transition-state theory on r2SCAN+rVV10 predicts that the reaction B2H6 → B2H6* (in which its B-H bond parts) on amorphous Al2O3 with 7.2 OH per nm² (1.11 nm² cell, gas at 10 Pa) (remark: this method missed its lab check on sticking probabilities; includes a surface proton's move; one patch of a glass that a learned potential made; the slab has a lower form; with estimated vibrations) has an Arrhenius activation energy at 250 °C, relative to the adsorbed state of 0.42 eV, a log10 A (s⁻¹), reaction from the adsorbed state, 250 °C of 11.9, a log10 of the rate constant from the adsorbed state in s⁻¹ at 250 °C of 7.9 and a log10 of the forward turnover frequency in s⁻¹ at 250 °C, neglecting the reverse reaction of 1.3.

transition-state theory on HSE06-D3(BJ)//r2SCAN+rVV10 predicts that the reaction Ru(tmm)(CO)3 → Ru(tmm)(CO)2* + CO (Ru(tmm)(CO)3 = tricarbonyl(trimethylenemethane)ruthenium) at a full inhibitor layer of (dimethylamino)trimethylsilane (bound by SiMe3(NMe2) + H* → SiC3H9* + C2H7N; 2.8 per nm²) on amorphous SiO2 with 4.1 OH/nm² (lateral cell area 1.45 nm², under 10 Pa of gas) (remark: not checked against measurements; from a constrained structure, not a true saddle; one patch of a glass that a learned potential made; the slab has a lower form; with estimated vibrations) has an Arrhenius activation energy at 250 °C, relative to the adsorbed state of 3.41 eV, a log10 of the rate constant from the adsorbed state in s⁻¹ at 250 °C of -20.9 and a log10 of the reactive uptake coefficient at 250 °C of -34.1.

transition-state theory on HSE06-D3(BJ)//r2SCAN+rVV10 gives the reaction N-H* + MoCp2H2 → N-MoH2(C5H5)* + CpH (MoCp2H2 = bis(cyclopentadienyl)dihydridomolybdenum) on a-Si3N4 with 4.3 NH2/nm² and 4.3 NH/nm² (lateral cell area 1.16 nm², under 10 Pa of gas) (remark: r2SCAN+rVV10 missed its lab check on sticking probabilities; its edge-sharing tetrahedra may be unusually reactive; one patch of a glass that a learned potential made; the slab has a lower form) an Arrhenius activation energy at 250 °C, relative to the adsorbed state of 2.27 eV, a log10 of the rate constant from the adsorbed state in s⁻¹ at 250 °C of -10.2, a log10 of the reverse rate constant in s⁻¹ at 250 °C of 5.6 and a log10 of the reactive uptake coefficient at 250 °C of -19.0.

transition-state theory on optB88-vdW//r2SCAN+rVV10 gives the reaction [C4H7O]* + MoOCl4 → Cl* + [C4H7O]MoOCl3* at a full inhibitor layer of butanal (bound by butanal → C4H7O* + ½ H2; 4.0 per nm²) on clean tungsten (110) surface (lateral cell area 1.48 nm², under 10 Pa of gas) (remark: not checked against measurements; from a constrained structure, not a true saddle; the adsorbed precursor is ionized, so this holds only at about one per cell; the top may be a constrained point on the way into the layer; with estimated vibrations) an Arrhenius activation energy at 400 °C, relative to the adsorbed state of 0.36 eV, a log10 of the rate constant from the adsorbed state in s⁻¹ at 400 °C of 9.5 and a log10 of the forward turnover frequency in s⁻¹ at 400 °C, neglecting the reverse reaction of 4.1.

transition-state theory on r2SCAN+rVV10 predicts that the reaction Hf(NMe2)4 → C8H23HfN4* + H* (by C-H scission; Hf(NMe2)4 = tetrakis(dimethylamido)hafnium) at a full inhibitor layer of acetic acid (bound by AcOH → C2H3O2* + ½ H2; 7.6 per nm²) on clean ruthenium (0001) surface (lateral cell area 1.57 nm², under 10 Pa of gas) (remark: not checked against measurements; a higher saddle may lie on the way; the inhibitors move aside, over an unknown barrier; with estimated vibrations) has an Arrhenius activation energy at 250 °C, relative to the adsorbed state of 2.53 eV, a log10 A (s⁻¹), reaction from the adsorbed state, 250 °C of 8.6, a log10 of the rate constant from the adsorbed state in s⁻¹ at 250 °C of -15.7 and a log10 of the reactive uptake coefficient at 250 °C of -30.3.

transition-state theory on rev-vdW-DF2//r2SCAN+rVV10 gives the reaction HfCl4 → HfCl3* + Cl* at a full inhibitor layer of hexanethiol (bound by HexSH → C6H13S* + ½ H2; 6.1 per nm²) on clean copper (111) surface (lateral cell area 1.48 nm², under 10 Pa of gas) (remark: not checked against measurements; an inhibitor lifts off the surface, over an unknown barrier; from a constrained structure, not a true saddle; includes a rearrangement of the surface; the inhibitors move aside, over an unknown barrier; the top may be a constrained point on the way into the layer; with estimated vibrations) an Arrhenius activation energy at 250 °C, relative to the adsorbed state of 1.98 eV, a log10 of the rate constant from the adsorbed state in s⁻¹ at 250 °C of -6.3 and a log10 of the forward turnover frequency in s⁻¹ at 250 °C, neglecting the reverse reaction of -17.4.